AlFeGe (space group #107) / r2SCAN / shear modulus 84 GPa / Young's modulus 209 GPa